KAuSe2 in P4/mbm, no. 127, under biaxial strain of -3% in the (100) plane; PBEsol (remark: doubtful); mean electronic relative permittivity: 8.102; long-wavelength refractive index (mean over directions): 2.846
Li2SrSnTeSe3 in Cm, no. 8; PBEsol (remark: doubtful); mean electronic relative permittivity: 6.990; long-wavelength refractive index (mean over directions): 2.644
Cd2HgZnS4 in Amm2, no. 38; PBEsol (remark: doubtful); mean electronic relative permittivity: 7.464; mean lattice thermal conductivity at 300 K: 2.478 W/(m K); mean lattice thermal conductivity at 300 K with a single isotope of each element: 2.533 W/(m K); long-wavelength refractive index (mean over directions): 2.732
KTlO2 in P6_3/mmc, no. 194; PBEsol (remark: doubtful); mean electronic relative permittivity: 4.974; long-wavelength refractive index (mean over directions): 2.230
ZnCdP4 in Pc, no. 7, shear strain of +4.5% between the [010] and [001] directions; r2SCAN+D4; mean electronic relative permittivity: 8.998; long-wavelength refractive index (mean over directions): 3.000
CdGa2S4 in P-42m, no. 111; BLYP; mean electronic relative permittivity: 5.765; long-wavelength refractive index (mean over directions): 2.401; birefringence (extraordinary less ordinary index): -0.041; vs expt.: CdGa2S4 (I-4): electronic permittivity 6.2 (along c, 300 K), refractive index 2.3 (single crystal, at 500 nm, in the basal plane)
Au2Ga2SSe3 in C2; r2SCAN (remark: doubtful: this method may have relaxed the cell to another structure than the given one); mean electronic relative permittivity: 7.903
KAg2Cl3 in Immm, no. 71; PBEsol; mean electronic relative permittivity: 3.819; long-wavelength refractive index (mean over directions): 1.954
CdSrMgMoO6 in F-43m; r2SCAN (remark: doubtful); mean electronic relative permittivity: 5.504; long-wavelength refractive index (mean over directions): 2.346
RbKAuSb in P2_1/m, no. 11; r2SCAN+D4 (remark: doubtful); mean electronic relative permittivity: 6.584; long-wavelength refractive index (mean over directions): 2.566
NbVO5 in P4/nmm, no. 129; PBEsol; mean electronic relative permittivity: 5.551; long-wavelength refractive index (mean over directions): 2.356
CuNbO3 in C2/m, no. 12, under biaxial strain of +1.6% in the (001) plane; PBEsol (remark: doubtful); mean electronic relative permittivity: 6.408; long-wavelength refractive index (mean over directions): 2.531
Na2ClI in I-42d, no. 122; r2SCAN+D3(BJ); mean electronic relative permittivity: 2.352; long-wavelength refractive index (mean over directions): 1.534; birefringence (extraordinary less ordinary index): 0.002
Li2PtO3 in C2/m, no. 12; BLYP; mean electronic relative permittivity: 5.298; long-wavelength refractive index (mean over directions): 2.302
TiO2-II, shear strain of +5.4% between the [001] and [100] directions; PBEsol+U; mean electronic relative permittivity: 6.633; long-wavelength refractive index (mean over directions): 2.575; vs expt.: unstrained TiO2 (anatase, I41/amd): refractive index 2.6 (at 589 nm, single listed index); unstrained TiO2 (rutile, P42/mnm): electronic permittivity 7.37 (weighted mean over directions)
Be4SeO3 in P-43m; PBEsol (remark: doubtful); mean electronic relative permittivity: 4.240; long-wavelength refractive index (mean over directions): 2.059
LiTlCl2 in Cmcm, no. 63, ε_biax = +3% in the (010) plane, all other strains zero; r2SCAN; mean electronic relative permittivity: 3.269; long-wavelength refractive index (mean over directions): 1.808
Ba5SrZrO8 in Immm, no. 71; SOGGA; mean electronic relative permittivity: 3.975; long-wavelength refractive index (mean over directions): 1.994
LiHg2AlSe4 in I-4, no. 82, under biaxial strain of +3% in the (110) plane; r2SCAN (remark: doubtful); mean electronic relative permittivity: 7.020; long-wavelength refractive index (mean over directions): 2.650
β-TaNO, under biaxial strain of +1.6% in the (010) plane; SG4; mean electronic relative permittivity: 8.810; long-wavelength refractive index (mean over directions): 2.968
Ag5BrI4 in I4/mmm, no. 139, ε_biax = +2% in the (110) plane, all other strains zero; r2SCAN; mean electronic relative permittivity: 6.014; long-wavelength refractive index (mean over directions): 2.452
Y4Lu2WO12 in P-1, no. 2; PBEsol; mean electronic relative permittivity: 4.678; long-wavelength refractive index (mean over directions): 2.163
chalcopyrite AgAlSe2; PBEsol (remark: doubtful); mean electronic relative permittivity: 7.386; mean lattice thermal conductivity at 300 K: 1.023 W/(m K); lattice thermal conductivity across the c axis at 300 K: 1.099 W/(m K); lattice thermal conductivity along the c axis at 300 K: 0.871 W/(m K); mean lattice thermal conductivity at 300 K with a single isotope of each element: 1.027 W/(m K); long-wavelength refractive index (mean over directions): 2.718; vs expt.: refractive index 2.47 (chalcopyrite)
BeAl2Se4 in I-4, no. 82; r2SCAN; mean electronic relative permittivity: 5.533; long-wavelength refractive index (mean over directions): 2.352; birefringence (extraordinary less ordinary index): 0.008